Simulation summary

crystal, system, method, remark, result
hydroxylated α-Al2O3(0001) (15.3 bridging OH per nm²) with adsorbed SbCl3, "coverage 0.73 per nm², intact", HSE06-D3//r2SCAN+rVV10, not checked against measurements, "adsorption energy, defined as E(adsorbate/surface) − E(surface) − E(free adsorbate) -1.17 eV"
"SF6 on the chlorinated monoclinic HfO2(-111) slab, terminal Cl at 2.3 nm⁻² and bridging Cl at 6.9 nm⁻²", "coverage 0.76 per nm², intact", RPBE-D3//r2SCAN+rVV10, not checked against measurements, "adsorption energy, defined as E(adsorbate/surface) − E(surface) − E(free adsorbate) -0.20 eV"
HfCp2Me2 adsorbed on β-Si3N4(0001) with 6.0 NH2 and 6.0 NH per nm², "coverage 0.67 per nm², intact", ωB97M-V//r2SCAN+rVV10, not checked against measurements, "adsorption energy, defined as E(adsorbate/surface) − E(surface) − E(free adsorbate) -0.77 eV"
Si(nPr)Cl3 adsorbed on amorphous SiO2 with 4.1 Si-CH3 per nm², "coverage 0.69 per nm², intact", ωB97M-V//r2SCAN+rVV10, "not checked against measurements; one small patch, and a learned potential made the glass", "adsorption energy, defined as E(adsorbate/surface) − E(surface) − E(free adsorbate) -0.67 eV"
"MgCp2 adsorbed on Si(100)-(2×1), with one H on each dimer atom", "coverage 0.85 per nm², intact", HSE06-D3//r2SCAN+rVV10, not checked against measurements, "adsorption energy, defined as E(adsorbate/surface) − E(surface) − E(free adsorbate) -0.62 eV"
PH3/CoAl(110) with mixed Al/Co termination, -, rev-vdW-DF2, this method missed its lab check, energy of adsorption (negative = exothermic) -1.68 eV
"CO adsorbed on Mo(110), with half a layer of O in threefold hollows (2×1)", "coverage 0.89 per nm², intact", RPBE, not checked against measurements, "adsorption energy, defined as E(adsorbate/surface) − E(surface) − E(free adsorbate) -0.84 eV"
"Sn(NMe2)4 adsorbed on fluorinated wurtzite ZnO(10-10), with 11.9 F per nm²", "coverage 0.75 per nm², intact", rev-vdW-DF2//r2SCAN+rVV10, "not checked against measurements; the surface is metastable, as it has a lower form; a bond of the surface opens", "adsorption energy, defined as E(adsorbate/surface) − E(surface) − E(free adsorbate) -2.31 eV"
HCN adsorbed on Co/Si-terminated CoSi(100), -, rev-vdW-DF2, this method missed its lab check, "energy of adsorption (negative = exothermic) -1.27 eV; energy of formation from CH4(g), NH3(g) and H2(g) 1.94 eV"
Cu(iPr-amd) adsorbed on Al-terminated θ-CuAl2(001) precovered with 6.6 CH3 per nm², "1.83 nm² cell, iPr-amd: N,N'-diisopropylacetamidinate", RPBE//rev-vdW-DF2, "the same calculation in rev-vdW-DF2 missed its lab check on clean surfaces; the surface itself rearranges; the layer rearranges into a higher form than its reference, and a lower one may exist", "energy of adsorption (negative = exothermic) -0.35 eV; E_ads − E_ads(clean surface), positive if weaker 2.52 eV"
atomically adsorbed fluorine on the Si termination of tetragonal MoSi2(112) after preadsorption of 7.3 Si atoms per nm², 1.24 nm² cell, r2SCAN+rVV10//rev-vdW-DF2, the same calculation in rev-vdW-DF2 missed its lab check on clean surfaces; the surface itself rearranges; the layer rearranges into a lower form than its reference; the search may have missed a lower arrangement of the layer, "energy of adsorption (negative = exothermic) -5.43 eV; E_ads − E_ads(clean surface), positive if weaker 0.12 eV"
Ru(η5-C5H5)2 adsorbed on clean Rh(111), "coverage 1.01 per nm², intact", rev-vdW-DF2, "the same calculation in r2SCAN+rVV10 missed its lab check; partly dissociated, with a bond stretched by over 18%; at best metastable, as a reacted form is lower in r2SCAN+rVV10", "adsorption energy, defined as E(adsorbate/surface) − E(surface) − E(free adsorbate) -1.72 eV"
cyclo[C(CH3)CH2CH2CH2CH] adsorbed on Al/Sc-terminated Al3Sc(111), -, rev-vdW-DF2, this method missed its lab check, energy of adsorption (negative = exothermic) -0.66 eV; formation energy with CH4(g) and H2(g) as reference states 4.59 eV
hexafluorobutadiene adsorbed on a free monolayer of h-BN, "coverage 0.74 per nm², intact", HSE06-D3//r2SCAN+rVV10, not checked against measurements, "adsorption energy, defined as E(adsorbate/surface) − E(surface) − E(free adsorbate) -0.35 eV"
"adsorption system of WF6 on hydroxylated In2O3(111) (bixbyite), 3.4 bridging OH nm^-2", "coverage 0.56 per nm², intact", ωB97M-V//r2SCAN+rVV10, "not checked against measurements; at best metastable, as a reacted form is lower in r2SCAN+rVV10; a bond of the surface opens", "adsorption energy, defined as E(adsorbate/surface) − E(surface) − E(free adsorbate) -2.07 eV"
"2,2,6,6-tetramethyl-3,5-heptanedione (enol) adsorbed on 4H-SiC(0001), with one OH on each top Si atom", "coverage 0.56 per nm², intact", rev-vdW-DF2//r2SCAN+rVV10, not checked against measurements; an idealized termination, "adsorption energy, defined as E(adsorbate/surface) − E(surface) − E(free adsorbate) -0.65 eV"